Simulation summary

Formula & Space group & Case & Functional & Remark & Result \\
\hline
InGaSeTe & R3m & sheet, 2 layers & PET-OMAD-S+D3(BJ) (machine-learned potential) & - & energy of cleavage 0.54 J/m2 \\
Sc₂GaN₃ & No. 36 & - & DFT-LDA & - & cell volume per atom 12.2 Å³ per atom \\
W₂Mo & No. 12 & (100) face, 4.8 Å thick film & r²SCAN & - & density of states N(E) averaged over approximately EF ± 0.2 eV 1.803 states/eV per atom \\
ordered W₀.₅Mo₀.₅ & No. 65 & (010) face, 4.5 Å thick film & GGA-PBE & doubtful & density of states N(E) averaged over approximately EF ± 0.2 eV 1.037 states/eV per atom \\
dibarium stannate & - & (001) thin film, approx. thickness 13 Å, Pb instead of the outermost Ba & DFT-LDA & - & electron affinity 3.03 eV \\
CuAu-I-type PtMn & - & - & r²SCAN & not the ground state; doubtful: two programs disagree under PBEsol & ΔEf -0.69 eV per atom \\
diamond-cubic germanium & No. 227 & (001) face, 4.3-Å-thick slab passivated with hydrogen & GGA-PBE & - & electron affinity 3.43 eV \\
tin monocarbide & - & 2D sheet & SCAN & - & electron affinity 3.46 eV \\